Simulation summary

intermetallic MoMn(100) surface (#221) was studied in r2SCAN, where its surface energy equals 2.26 J/m².